Q: What does PBE+D3(BJ) give for tantalum tungsten sulfide (TaWS4) in P-6m2?
A: The mean atomic volume is 18.1 Å3/atom.

Q: What does DFT-PBEsol give for the Fe-Pt-Pd compound FePtPd6 in P4/mmm?
A: The magnetic moment per atom is 0.63 μB/atom.